Simulation summary

compound	system	method	remark	result
oxygen interstitial (O_i) in amorphous In-Ga oxide with In:Ga = 1:5	at a site where it rests at charge 0 as a peroxide ion, with O bonded to Ga at 1.97 Å, Ga at 2.01 Å, and O bonded to Ga at 1.92 Å, Ga at 2.02 Å, Fermi level at the conduction band minimum, against ½O2	r2SCAN	a learned potential made the glass; not checked against measurements, and a related check on crystals missed; a single hole may be bound too weakly; one site in one model	formation energy in charge state -1 0.16 eV
SiHOCH(CH2N(CH3)2)(CH3)(ad) on the nickel (111) crystal face	-	r2SCAN+rVV10//rev-vdW-DF2	the same calculation in rev-vdW-DF2 missed its lab check	ΔE_form against gas-phase CH4, NH3, H2O, SiH4 and H2 1.98 eV
CH3C(CH2)C(CH2)(CH3)O adsorbed on the Ru(10-11) surface	-	r2SCAN+rVV10//rev-vdW-DF2	the same calculation in rev-vdW-DF2 missed its lab check	E_form (ref. CH4(g), H2O(g), H2(g)) 3.82 eV
F interstitial defect in a low-density amorphous InGaZnO4 network (5.24 g cm⁻³)	at a site where it rests at charge -1 as a fluoride ion, with F bonded to Ga at 2.00 Å, In at 2.13 Å, Fermi level at the conduction band minimum, against ½F2	DD-PBE0	a learned potential made the glass; not checked against measurements; one site in one model	formation energy in charge state -1 -4.05 eV